Q: What does RPBE give for a threefold-coordinated Ge with a dangling bond, bonded to two Ge and one Si, near the interface of SiO$_2$ on strain-relaxed Si$_{0.25}$Ge$_{0.75}$(001) (0.5 Å into the Si0.25Ge0.75 from interface 2, total charge 0, reaction: Ge• + NH3 → Ge-NH2 + H) (remark: one path at one site in one model; the bonds that change differ from those named; the released atom ends up bonded, not free; the reactants have a lower arrangement; not checked against measurements)?
A: The initial-state energy relative to the isolated neutral dangling bond and gas-phase NH$_3$ is 0.51 eV.